Task: estimate the DD-PBE0 on HSE06 geometries result for a nearest-neighbor Ge_Y–Al_Y pair in cubic yttria in Ia3̄ (charge 0, spin 1/2, on the Y site with 6 O at a mean 2.28 Å and the Y site with 6 O at a mean 2.28 Å, about C1 symmetry, nucleus: O with 1 Ge at 1.82 Å and 2 Y at 2.25 to 2.32 Å, 1.82 Å from the atom with the most spin) (remark: this charge is never the stable one).
Answer: isotropic ¹⁷O hyperfine coupling a -45.2 MHz, axial ¹⁷O hyperfine coupling b (A∥ = a + 2b) -14.8 MHz, quadrupole coupling eQVzz/h of ¹⁷O -5.45 MHz and net spin on the atom (in its Voronoi cell) 0.088 electrons

Task: estimate the rev-vdW-DF2 result for AlH3(N(CH3)3) adsorbed on Al-terminated θ-CuAl2(001) precovered with 6.2 I per nm² (slab area 1.46 × 10⁻¹⁴ cm² per cell) (remark: the layer rearranges into a higher form than its reference, and a lower one may exist).
Answer: shortest bond from adsorbate Al to surface Al 2.85 Å, shortest bond from adsorbate H to surface Al 1.75 Å, Al-N bond length within the adsorbate 2.11 Å, C-N bond length within the adsorbate 1.49 Å and longest Al-H bond length within the adsorbate 1.92 Å

Q: What does HSEsol give for F on O's site next to Mg on Al's site in theta-Al2O3 in C2/m (in its lowest form at each charge) (remark: not checked against measurements)?
A: The transition level above valence band (+1/0) is 0.09 eV, the pressure coefficient of the transition level's height above the valence band (+1/0) is -7 meV/GPa and the pressure coefficient of the transition level's depth below the conduction band (+1/0) is 52 meV/GPa.

Task: estimate the r2SCAN ΔSCF on r2SCAN+rVV10 geometries result for a C atom (in CHO2; bonded to H and 2 O) of the adsorbed product of the step OH* + HCOOH → O2CH* + H2O on hydroxyl-covered anatase TiO₂(001) with a terminal OH density of 4.7 × 10¹⁴ cm⁻² (coverage = 0.78/nm2) (remark: the real surface's full reconstruction is left out; the product may have lower forms; less sure, as electrons probably drifted into a level that the hole pulls down).
Answer: core-level C 1s binding energy (from the vacuum level of the adsorbate-free surface, calibrated to one measured line) 294.70 eV